{"formula": "Ba₃Ni", "sg": "Cmmm, no. 65", "xc": "r2SCAN+rVV10", "net magnetic moment μ [μ_B/atom]": 0.00}
{"formula": "Co₃CrS₄", "sg": "Cm, no. 8", "xc": "r²SCAN", "net magnetic moment μ [μ_B/atom]": 0.00}
{"formula": "BaSr2Zn2", "sg": "C2/c", "xc": "r²SCAN", "net magnetic moment μ [μ_B/atom]": 0.01}
{"formula": "skutterudite CeRu₄P₁₂", "xc": "BEEF-vdW", "net magnetic moment μ [μ_B/atom]": 0.00}
{"formula": "TiF₂ (titanium(II) fluoride)", "sg": "Pc, no. 7", "xc": "r2SCAN+U+rVV10", "net magnetic moment μ [μ_B/atom]": 0.00}